tetragonal HfPt2Au [I4/mmm, #139] | PET-OMAD-S (machine-learned potential) | atomic volume: 16.4 A^3/atom
monoclinic Ga4Se5S [Cm, #8] | optB88-vdW (remark: doubtful) | directionally averaged hole effective mass (harmonic mean): 0.866 m_e
WRu3Si4 [R3], +1.5% shear strain between [11-20] and [1-100] | DFT (PBEsol) | calculated E_gap: 0.00 eV
orthorhombic KRbCdFCl3 [Imm2, #44] | DFT-LDA (remark: doubtful: the cell and its end members may not have kept one structure) | enthalpy of mixing ΔH_mix from the Immm end members Rb2CdFCl3 and K2CdFCl3: -0.088 meV per atom
tetragonal Ba2MgZnGe2 [P-4m2, #115] | r2SCAN+SOC | DOS near E_F (about ±0.4 eV): 0.129 states/eV per atom
1T-vanadium ditelluride [P-3m1, #164], sheared by +4.5% between the [1-100] and [11-20] axes | HSE06+D3(BJ) | DOS near E_F (about ±0.2 eV): 0.267 states/eV per atom | spin polarisation in the vicinity of the Fermi level: 48.48 % | maximum local spin moment: 1.643 Bohr magnetons | E(ε) − E(0): -9.054 meV per atom | τ: -0.546 GPa
rhombohedral HfZrSnS6 [R3, #146] | r2SCAN+D3(BJ) | directionally averaged hole effective mass (harmonic mean): 0.864 m_e
B2 PdIn, -1.6% uniaxial strain parallel to [110] | DFT (r2SCAN) | atomic volume: 17.4 A^3/atom
monoclinic In2BiSbS4 [P2/m, #10] | DFT (PBEsol) | bulk elastic modulus: 47 GPa
monoclinic Rb2KNa3F6 [C2, #5] | DFT-LDA | atomic volume: 15.9 A^3/atom
rhombohedral V3FeO6 [R3, #146] | DFT (r2SCAN) | ρ_calc: 5.072 g cm⁻³ | avg. NN distance r_NN: 1.956 Å | unit-cell edge length a: 5.017 Å | c: 13.73 Å | Fe–neighbour distance averaged over the 6 closest atoms: 2.087 Å | V–neighbour distance averaged over the 6 closest atoms: 1.997 Å
tetragonal Hf2TiCN2 [I4/mmm, #139], fixed Hf2ZrCN2 cell | DFT (PBEsol) | basal-plane resistivity due to electron-phonon scattering at 300 K: 15.42 uOhm cm | 300 K lattice-scattering resistivity along c: 37.86 uOhm cm | dimensionless electron–phonon coupling λ_el-ph: 0.516 | electron mean free path λ (300 K): 5.681 nm
AgHI2 [I4/mcm] | r2SCAN+D4 (remark: doubtful) | directionally averaged hole effective mass (harmonic mean): 1.189 m_e
monoclinic Pt2Ge2TeS [P21, #4] | DFT (r2SCAN) | frequency of the lowest Γ-point optical mode (negative values denote imaginary frequencies): 91.54 cm^-1
hexagonal Sc2PBi [P63/mmc, #194], +1% (11-20) biaxial strain | DFT (r2SCAN) | atomic volume: 22.8 A^3/atom
AgScSnS4 [Imma] | DFT (r2SCAN) | frequency of the lowest Γ-point optical mode (negative values denote imaginary frequencies): 61.65 cm^-1 | lattice thermal conductivity (κ_xx + κ_yy + κ_zz)/3 at 300 K with one isotope per element: 2.201 W/m·K